DFT results

When the etch step (*O)3Si(OCH3) + H2O(g) → (*O)3Si(OH) + CH3OH(g) (H2O replacing OCH3) on α-cristobalite SiO2(101) with 4.9 OCH3 per nm² (1.63 nm² cell) is calculated with transition-state theory on r2SCAN+rVV10 (remark: this method missed its lab check on barriers), the common logarithm of the rate in s⁻¹ per empty site for crossing the barrier from the gas at 1 Torr and 25 °C is -15.4, the common logarithm of the rate in s⁻¹ per empty site for crossing the barrier from the gas at 1 Torr and 250 °C is -8.1, the common logarithm of the rate in s⁻¹ per empty site for crossing the barrier from the gas at 1 Torr and 600 °C is -4.1, the log10(k/s⁻¹) for barrier crossing from the adsorbed state at 25 °C is -13.0, the log10(k/s⁻¹) for barrier crossing from the adsorbed state at 250 °C is -2.8 and the log10(k/s⁻¹) for barrier crossing from the adsorbed state at 600 °C is 2.6.